Calculated properties

## V2IrC [R3m, no. 160]
DFT-PBEsol results
DOS within ~0.2 eV of EF: 0.584 states/eV per atom
average Fermi velocity: 3.074 10⁵ m/s
G_Hill: 160.0 GPa
Young's modulus (Voigt–Reuss–Hill average): 406.6 GPa
c11: 514.5 GPa
c12: 180.8 GPa